DFT results

formula & symmetry & method & remark & formation energy [eV per atom] \\
\hline
tetragonal RbMg$_4$Sb$_3$ & P4/mmm & HSE06 & doubtful: it includes the strain energy of another functional's geometry & -0.58 \\